Simulation summary

Compound & Space group & System & Functional & Remark & Relaxation volume ΔV_rel [Å³] \\
\hline
Mo (molybdenum) & Im3̄m & vacancy-chromium pair (V_Mo–Cr_Mo), in the lowest form on its migration path & DFT-PBEsol & a rival form or path lies close; this method missed its lab check & -9.6 \\